DFT results

| formula | symmetry | case | functional | result | experiment |
|---|---|---|---|---|---|
| AlBN2 | Pmc2_1, No. 26 | neutral vacancy on the N sublattice (V_N) (next to 2 Al and 2 B), calculated in a cell of 64 atoms | r2SCAN+D3(BJ) | net magnetic moment of the simulation cell (spin only) 1 Bohr magnetons; highest spin magnetic moment among all atomic sites 0.072 Bohr magnetons | - |
| YSc2N3 | I4/mmm | - | HSE06 | computed widest band gap in the vicinity of the Fermi level 0.985 eV; computed gap between the highest occupied and lowest unoccupied levels 0.985 eV | - |
| alpha-PbO2 | Pbcn | neutral O interstitial, 24-atom cell, Pb-rich | PBEsol | formation energy E_f 3.04 eV | - |
| (110) lithium fluoride surface | - | 4.3 Å thick film | rSCAN | ionization energy 7.28 eV | LiF (Fm-3m): ionisation energy 12.3 eV (approximate; called work function, vacuum level to valence band top) |